Computed values

BaRh<sub>3</sub>Zn<sub>2</sub> in P6/mmm by DFT-HSE06 (remark: doubtful: the average over energy may be far from the value at the Fermi level itself, and can even change the other way) → N(E) within ~0.2 eV of E<sub>F</sub> 0.394 states/eV per atom
strontium metatantalate (SrTa<sub>2</sub>O<sub>6</sub>) in P-31m, (10-10) plane strained biaxially by +2.4% by HSE06+BSE → ground-state direct-exciton binding energy 1.153 eV, optical gap (lowest bright exciton) 4.883 eV, n<sub>BSE</sub>(589 nm) 2.082